Computed values

SiO₂(101) surface (α-cristobalite) bearing 4.9 OH/nm² as single silanols, reaction O-MoCl4* + SiH4 → O-MoHCl3* + SiH3Cl (ligand swap with a co-reactant; following O-H* + MoCl5 → O-MoCl4* + HCl; the grafted Mo is bonded to one O of the surface), in-plane supercell area 1.63 nm²
functional: RPBE//r2SCAN+rVV10
remark: not checked against measurements
ΔE‡ (from the adsorbed state): 0.75 eV
transition-state energy relative to the separated reactants: 1.01 eV
reverse activation energy from the adsorbed products: 0.70 eV
overall activation energy, largest rise from any state to a later one, with desorption included: 1.01 eV

P at the Cu Σ11 (113) symmetric tilt GB with [1-10] tilt axis (fcc), Cu substitutional site, 1.2 Å off the boundary plane, 1 solute/0.85 nm²
functional: r²SCAN
remark: this method missed its lab check
energy change on moving the solute from a substitutional site in bulk Cu to the segregation site: -0.25 eV

HF₂⁻ attack on SiHF₂-H in water leading to Si–H cleavage, 3 extra explicit H2O, [etchant] = 1 M, associative pathway
functional: ωB97M-V/C-PCM//B3LYP-D4
remark: this method missed its lab check
effective activation Gibbs energy at 25 °C (maximum rise above the lowest preceding minimum, reactants included): 41.6 kJ mol⁻¹
log10 of the pseudo-first-order Eyring rate constant per bond in s⁻¹ at 25 °C and 1 mol/L etchant: 5.5

cyclo[C(CH(CH₃)₂)CH₂CH₂CH(CH₃)CHCH](ads) → cyclo[C(CH(CH₃)₂)CH₂CH₂C(CH₃)CHCH](ads) + H(ads) on Ru(0001)
functional: harmonic transition-state theory on optB88-vdW//rev-vdW-DF2
remark: the same calculation in rev-vdW-DF2 missed its lab check on barriers
base-10 logarithm of the forward reaction rate constant in s⁻¹ at 200 °C: 7.2
base-10 logarithm of the forward reaction rate constant in s⁻¹ at 300 °C: 8.4
base-10 logarithm of the forward reaction rate constant in s⁻¹ at 400 °C: 9.2
log10 of the site-normalized backward rate constant in s⁻¹ at unit coverages, 300 °C: 6.7

HNMe2 adsorbed on aminated monoclinic HfO2(001), with 3.8 bridging NH2 and 3.8 bridging OH per nm², coverage 0.95 per nm², intact
functional: r2SCAN+rVV10
remark: the surface is metastable, as it has a lower form
adsorption-induced deformation energy of the surface: 0.31 eV
adsorbate distortion energy: 0.06 eV
interaction energy of the deformed adsorbate and surface: -1.26 eV
nonlocal dispersion component of E_ads: -0.34 eV

beta-Si₃N₄ [P6₃/m], Mn substitutional on Si (Mn(Si)), charge 0, spin 3/2, about Cs symmetry, nucleus: Mn with 4 N at 1.80 to 1.85 Å, part of the defect and with the most spin
functional: r2SCAN on HSE06 geometries
remark: not checked against measurements
manganese-55 quadrupolar coupling constant: -81.0 MHz

ZnGaInO₄ [P2/m], vacancy–H defect pair (V(Zn)–Hᵢ), cation-ordered structure, total magnetic moment 1 μB for q = +2 and 0 μB for q = +1
functional: DD-r2SCAN + one-dimensional multiphonon theory with HSE06 coupling
remark: the carrier changes its orbital on the way; other routes probably dominate; depends on where the coupling is taken; such values missed their lab check badly, and real capture can be far faster
direct MPE electron capture cross section at 300 K (initial charge +2): 7.5e-22 cm²

amorphous Al₂O₃ film surface with an areal OH density of 7.2/nm², reaction O-H* + Ru(cymene)(chd) → O-Ru(cymene)(chd·H)* (Ru(cymene)(chd) = (1,3-cyclohexadiene)(p-cymene)ruthenium), in-plane cell area 1.11 nm²
functional: ωB97M-V//r2SCAN+rVV10
remark: r2SCAN+rVV10 missed its lab check on barriers; a lower path may exist; crowded by its periodic images; one patch of a glass that a learned potential made; the saddle may be that of another motion; the slab has a lower form
transition-state energy relative to the separated reactants: -0.43 eV

180-degree domain wall lying in (010) in ferroelectric Pca21 ZrO₂, Pbca-like wall (tetragonal pattern reversed, polar layers in register), +2% biaxial strain across the polar axis
functional: PBEsol
remark: not checked against measurements
γ_DW: 25 mJ/m²
E_b for moving the whole wall by one step via oxygen crossing the cation plane: 205.8 mJ/m²
ΔP_wall, oxygen crossing the cation plane: 139.0 μC cm⁻²

amorphous Ga-Zn oxide (Ga:Zn = 2:1), Zn atom (bonded to 4 O; 3.89 Å from the defect) at an O vacancy holding one H (charge -1; as H on metal; the missing O was bonded to 3 Ga; nearest metals Ga at 1.9 Å, Ga at 1.9 Å, Ga at 2.3 Å, Zn at 3.2 Å and Ga at 3.3 Å)
functional: r²SCAN
remark: not checked against measurements; a learned potential made the glass; metals trap two of the electrons, and in HSE06 such forms are almost never as stable as charge +1; without the cell's charged background, about 0.2 eV higher per unit of positive charge; with the core hole its sign may differ
initial-state Zn 1s core-level shift (CLS) from the mean Zn binding energy in the defect-free film: 0.04 eV
initial-state zinc 1s core-electron binding energy minus that of the same atom without the defect: 0.13 eV

gas-phase reaction MoH2Cp2 + HOSiH2OSiH2OH → MoH(OSiH2OSiH2OH)Cp2 + H2, path: proton relay through the neighboring OH; second reactant: a molecular model of a pair of neighbouring silanols; surface modeled: silica
functional: r2SCAN-D4//ωB97X-D3(BJ)
remark: not checked against measurements; the direct proton transfer may be lower
Δ‡H at 298 K (singlet PES, referenced to separated reactants): 140.0 kJ mol⁻¹

w-AlN, Ge–H defect pair (Ge(Al)–Hᵢ), charge 0, atom: N with 3 Al at 1.87 to 1.95 Å and 1 Ge at 1.90 Å, 1.9 Å from the defect
functional: HSE06 ΔSCF on r2SCAN geometries
remark: such values missed their lab check
ΔBE(N 1s) vs. defect-free bulk: 0.23 eV

Al–ligand bond cleavage in adsorbed Al(CH₃CH(CH₂)CH₃)3I yielding surface-bound Al(CH₃CH(CH₂)CH₃)2I and CH₃CH(CH₂)CH₃ fragments on Al-terminated Al₃Ta(110)
functional: harmonic transition-state theory on rev-vdW-DF2
remark: this method missed its lab check on barriers; only an estimate, as no saddle converged
base-10 logarithm of the forward reaction rate constant in s⁻¹ at 200 °C: 5.9
base-10 logarithm of the forward reaction rate constant in s⁻¹ at 300 °C: 7.0
base-10 logarithm of the forward reaction rate constant in s⁻¹ at 400 °C: 7.7
log10 of the site-normalized backward rate constant in s⁻¹ at unit coverages, 300 °C: 3.6

dissociative attachment process e + SiH₂FI → I⁻ + SiH₂F in the gas phase
functional: B2GP-PLYP-D3(BJ)//ωB97X-D3(BJ)
remark: not checked against measurements
thermochemical threshold E_th(0 K): 0.34 eV

MoF₆ + SiCl₄ → MoClF₅ + SiCl₃F (gas-phase ligand exchange)
functional: transition-state theory with Eckart tunneling on PW6B95-D3(BJ)//ωB97X-D3(BJ)
remark: not checked against measurements
log10 rate constant (cm3 molecule-1 s-1, 100 °C, high-P limit): -30.4
log10 rate constant (cm3 molecule-1 s-1, 200 °C, high-P limit): -27.1
log10 rate constant (cm3 molecule-1 s-1, 300 °C, high-P limit): -24.9
log10 rate constant (cm3 molecule-1 s-1, 400 °C, high-P limit): -23.3

the reaction Ir(MeCp)(cod)(g) + 4/11 (CH3)3CNH2(g) → Ir(s) + 1.886 cod(g) + 4/11 HCN(g), cod: 1,5-cyclooctadiene
functional: RPBE//rev-vdW-DF2
remark: this method missed its lab check, putting depositions too far uphill
reaction energy (electronic): 0.64 eV
reaction Gibbs energy at 200 °C with all gaseous species at partial pressures of 1 bar: -0.12 eV
reaction Gibbs energy at 300 °C with all gaseous species at partial pressures of 1 bar: -0.28 eV
reaction Gibbs energy at 400 °C with all gaseous species at partial pressures of 1 bar: -0.43 eV

reaction AlH3(N(CH3)3)* → AlH3* + N(CH3)3* on Al-terminated θ-CuAl2(001)
functional: harmonic transition-state theory on rev-vdW-DF2
remark: this method missed its lab check on barriers
base-10 logarithm of the forward reaction rate constant in s⁻¹ at 200 °C: 5.8
base-10 logarithm of the forward reaction rate constant in s⁻¹ at 300 °C: 7.2
base-10 logarithm of the forward reaction rate constant in s⁻¹ at 400 °C: 8.1
log10 of the site-normalized backward rate constant in s⁻¹ at unit coverages, 300 °C: 8.7
log10 of the reaction probability per incident gas molecule at 300 °C: 0.0

a-In–Ga–Zn–O with cation ratio In:Ga:Zn = 1:1:4, Zn atom (bonded to 4 O; 3.54 Å from the defect) at interstitial H (charge +1; as a hydroxyl; nearest metals Zn at 2.3 Å, Zn at 2.5 Å, Zn at 2.5 Å, In at 2.6 Å and Ga at 2.7 Å)
functional: LAK on r2SCAN geometries
remark: such values missed their lab check; a learned potential made the glass
nuclear quadrupole coupling constant C_Q of ⁶⁷Zn: -21.6 MHz

clean (110)-oriented RuAl surface, surface Al atom (bonded to 6 Ru, and to 2 O of the adsorbate; 0.2 Å above the adsorbate-free surface's top heavy atom) beside reacted O2 (split into 2 × O (on Al and Ru)), adsorption density 1.00 nm⁻²
functional: r2SCAN ΔSCF on r2SCAN+rVV10 geometries
remark: its lab check passed, but had no case like this; its calibration, in a metal, may not carry over; other products may be lower
Al 2p3/2 XPS peak position on a Fermi-referenced binding-energy scale calibrated with one measured line: 72.47 eV

diffusion of Ni in bulk bcc W
functional: PBEsol
remark: the same calculation in r2SCAN missed its lab check
Q (formation + migration): 4.77 eV

Mo [Im-3m], Rh on Mo's site
functional: r²SCAN
remark: the same calculation in PBEsol missed its lab check
relaxation volume: -1.8 Å³
dE_f/dε for biaxial strain in the (110) plane, tension positive: 33 meV/%
strain derivative of the defect formation energy under uniaxial tension along [100]: 15 meV/%

reactant complex of the gas-phase oxidative addition Ru(dmbd)(CO)2 + NH3 → RuH(dmbd)(NH2)(CO)2, singlet; dmbd: 2,3-dimethylbutadiene
functional: ωB97X-D3(BJ)
entropy difference ΔS vs. free reactants (298 K, 1 bar): -150.9 J/(mol K)
sum of Hirshfeld charges on the atoms of the first reactant: -0.21 e

hexagonal La₂O₃ [P-3m1], C substitutional on O (C(O)), 1a Wyckoff site, 6 La + 6 O neighbours at a mean 2.94 Å, growth conditions most favourable to the defect, Δμ_C = -0.39 eV, Δμ_O = -6 eV
functional: r2SCAN with HSE06 band edges
remark: not checked against measurements
energy of formation for net charge +4 with the electron chemical potential at the VBM: -7.74 eV
energy of formation for net charge +3 with the electron chemical potential at the VBM: -5.25 eV
energy of formation for net charge +2 with the electron chemical potential at the VBM: -2.96 eV
energy of formation for net charge +1 with the electron chemical potential at the VBM: -0.03 eV
energy of formation for net charge 0 with the electron chemical potential at the VBM: 2.72 eV
energy of formation for net charge -1 with the electron chemical potential at the VBM: 5.71 eV

TiN [Fm-3m], [11-2]-oriented open step on the nitrogen-terminated (111) face, unreconstructed single-layer step, from vicinal (375) with terrace width 7.4 Å, most stable edge termination in PBEsol at midpoint chemical potentials, its lowest-coordinated atom being 3-fold coordinated N, deficient by 1 N per period relative to the bulk and terraces
functional: r2SCAN+rVV10 on rescaled PBEsol geometries
remark: this method missed its lab check; the unreconstructed terrace may be unstable against steps
step energy per repeat unit at the midpoint of the pure-element chemical potential limits: -1022 meV
ledge energy per unit length at the centre of the chemical potential window set by the pure elements: -197.1 meV/Å
titanium-rich step-edge formation energy per repeat (μ_Ti at its pure-element value): -3068 meV
nitrogen-rich step-edge formation energy per repeat (μ_N at its pure-element value): 1024 meV